{"formula": "HgCdSbBr", "sg": "Pmma", "xc": "r²SCAN+D4", "electron effective mass [m_e]": 0.22}